| compound | symmetry | method | V/N [Å3/atom] |
|---|---|---|---|
| Cd1 F4 Mg1 | #36 | r²SCAN | 12.2 |
| spinel CdRh$_2$O$_4$ | - | r²SCAN | 12.2 |
| W2Re2Al11 | P-1 | r²SCAN | 15.4 |
| Pd1 S1 Te1 | #29 | r²SCAN | 24.8 |